First-principles data

formula & case & theory & remark & result \\
\hline
amorphous gallium-zinc oxide (5:1 Ga:Zn) & O atom (of a hydroxyl; neighbours Ga at 1.87 Å (which has 4 O), Ga at 2.19 Å (5 O); H at 0.972 Å; 0.97 Å from the defect) at interstitial H (charge +1; as a hydroxyl; nearest metals Ga at 2.3 Å, Ga at 2.8 Å, Ga at 2.9 Å, Zn at 2.9 Å and Ga at 3.1 Å), spectral broadening 1 eV, measured ZnO peak used as the energy calibration standard & r2SCAN with half a core hole & not checked against measurements; a learned potential made the glass & oxygen K-edge photoabsorption cross section at peak 1 of 2 1.25 Mb; X-ray absorption cross-section σ at the 2nd of 2 O K-edge peaks 1.25 Mb \\
amorphous indium-zinc oxide (2:1 In:Zn) & mean spectrum of 64 random O atoms, pristine, broadened by 1 eV, energies aligned to the experimental peak of ZnO & r2SCAN with a full core hole & not checked against measurements; a learned potential made the glass & oxygen K-edge photoabsorption cross section at peak 1 of 2 0.92 Mb; X-ray absorption cross-section σ at the 2nd of 2 O K-edge peaks 0.72 Mb \\
amorphous InGaZnO4 (cooled at 270 K/ps) & O atom (neighbours Ga at 1.85 Å (which has 4 O), In at 2.06 Å (5 O), In at 2.14 Å (6 O)), defect-free, quenched sample 5, 1 eV broadening, energy scale calibrated to ZnO's measured peak & r2SCAN with a full core hole & not checked against measurements; a learned potential made the glass & oxygen K-edge photoabsorption cross section at peak 1 of 3 0.91 Mb; X-ray absorption cross-section σ at the 2nd of 3 O K-edge peaks 0.98 Mb; peak absorption cross section σ$_{peak}$ at the oxygen K edge (3rd peak out of 3) 0.39 Mb \\
amorphous multicomponent oxide with In, Ga and Zn cations in a mole ratio of 2:1:1 & O atom (neighbours Zn at 1.87 Å (which has 4 O), Ga at 1.95 Å (5 O), Zn at 2.07 Å (4 O), In at 2.28 Å (5 O); 2.17 Å from the defect) at an O vacancy (charge +2; the missing O was bonded to 1 In, 1 Ga and 2 Zn; nearest metals Zn at 1.9 Å, Ga at 2.0 Å, In at 2.0 Å, Zn at 2.7 Å and Zn at 3.7 Å), spectral broadening 1 eV, measured ZnO peak used as the energy calibration standard & LAK with a full core hole on r2SCAN geometries & not checked against measurements; a learned potential made the glass; includes a lasting rearrangement of the glass & oxygen K-edge photoabsorption cross section at peak 1 of 2 1.16 Mb; X-ray absorption cross-section σ at the 2nd of 2 O K-edge peaks 0.45 Mb \\